crystal  space group  functional  bulk modulus B$_{0}$ [GPa]
Ag$_{2}$SiTe$_{2}$Se  Cmc2$_{1}$  r2SCAN+rVV10  49
Li6Si2O7  R-3  r2SCAN meta-GGA  74
ReN$_{2}$H  P3m1  r2SCAN+rVV10  179
ZnCa$_{2}$GeO$_{5}$  Pnma  r2SCAN meta-GGA  140
TaCsS$_{2}$  P6$_{3}$/mmc  r2SCAN+rVV10  83
Cu$_{2}$SiSe$_{3}$  Cc  r2SCAN meta-GGA  70
ZrSrB$_{2}$S$_{6}$  R-3  r2SCAN meta-GGA  55
TiBi$_{2}$O$_{5}$  Cmc2$_{1}$  r2SCAN meta-GGA  40
Ac$_{3}$LiGeTe$_{3}$  I4$_{1}$32  r2SCAN+rVV10  42
AgLiKSbSe$_{2}$S$_{2}$  C2  r2SCAN+rVV10  29
PrAg3Se3  No. 162  r2SCAN+rVV10  55
ZrHfC  Imma  r2SCAN meta-GGA  142